Calculated properties

Calculations on Pb₄SSeTe₂ [Imma] with DFT (PBEsol) yield a hole effective mass m_h* harmonically averaged over directions of 0.102 mₑ.

Calculations on HfPbSi2O8 [P3] with DFT (r2SCAN) (remark: doubtful) yield a hole effective mass m_h* harmonically averaged over directions of 3.455 mₑ.

Calculations on Cs₄Mg₂Cd₂BiSb₃ [Fmm2] (1.5 GPa) with DFT (r2SCAN) yield a hole effective mass m_h* harmonically averaged over directions of 0.383 mₑ.

Calculations on silver zinc gallium telluride (AgZn₂GaTe₄) [I4̄2m] with N12 yield a hole effective mass m_h* harmonically averaged over directions of 0.176 mₑ.

Calculations on barium uranium cadmium oxide (Ba₂UCdO₆) [Fm3̄m] with SCAN+rVV10 (remark: doubtful) yield a hole effective mass m_h* harmonically averaged over directions of 1.133 mₑ.

Calculations on Al7PSb6 [I-4m2] with DFT (PBEsol) yield a hole effective mass m_h* harmonically averaged over directions of 0.190 mₑ, an arithmetic mean of the Voigt and Reuss shear moduli of 30.20 GPa, an E_VRH of 77.05 GPa, an elastic tensor component C11 of 103.8 GPa and an elastic tensor component C12 of 25.71 GPa.

With DFT (PBEsol), we obtain for Cs₂Ca₂AsSb [P4mm] (remark: doubtful) a hole effective mass m_h* harmonically averaged over directions of 1.539 mₑ.

Calculations on calcium tin fluoride (Ca₃SnF₂) [Cmcm] (2 GPa) with DFT (PBEsol) (remark: doubtful) yield a hole effective mass m_h* harmonically averaged over directions of 0.952 mₑ.

Calculations on CsKTeSe [P3m1] with SCAN yield a hole effective mass m_h* harmonically averaged over directions of 1.917 mₑ.

With HLE16, we obtain for strontium copper oxide (SrCu₂O₂) [I4₁/amd] ((100)-plane biaxial strain: -2%) a hole effective mass m_h* harmonically averaged over directions of 1.325 mₑ.

With rev-vdW-DF2, we obtain for stibnite (Sb₂S₃) (shear strain of +1.5% between the [001] and [010] directions) a hole effective mass m_h* harmonically averaged over directions of 0.908 mₑ, an energy difference ΔE with respect to the unstrained lattice of 0.535 meV atom⁻¹ and a τ of 0.476 GPa.

With BEEF-vdW, we obtain for sodium zinc phosphide (NaZnP) [P6̄m2] a hole effective mass m_h* harmonically averaged over directions of 0.260 mₑ, an elastic tensor component C13 of 4.97 GPa, an elastic tensor component C33 of 51.09 GPa, an elastic tensor component C44 of 6.07 GPa and a polycrystalline Poisson's ratio ν (Hill average) of 0.334.

With hybrid DFT (HSE06), we obtain for α-AgGaO₂ (ε_[0001] = +1.6%, uniaxial) (remark: doubtful) a hole effective mass m_h* harmonically averaged over directions of 0.697 mₑ.

Calculations on Nb₂Re₂S₇Te [Pm] with r2SCAN+rVV10 yield a hole effective mass m_h* harmonically averaged over directions of 1.173 mₑ.

Calculations on indium gallium aluminum phosphide (In₅GaAlP₇) [R3m] ((0001)-plane biaxial strain: +1.2%) with DFT (r2SCAN) yield a hole effective mass m_h* harmonically averaged over directions of 0.218 mₑ, an energy difference ΔE with respect to the unstrained lattice of 3.365 meV atom⁻¹ and a direction-averaged in-plane stress σ_ip (positive for tension) of 1.828 GPa.

Calculations on strontium scandium oxide (Sr₂Sc₂O₅) [P4/mmm] (ε_[100] = -2%, uniaxial) with DFT (PBEsol) (remark: doubtful) yield a hole effective mass m_h* harmonically averaged over directions of 1.135 mₑ.